DFT results

compound  space group  theory  result
zinc-blende AlP  F-43m  r²SCAN  atomic volume 20.6 Å³/atom
LiCa₂SiN₃  C2/c, #15  r²SCAN  magnetic moment 0.00 μ_B/atom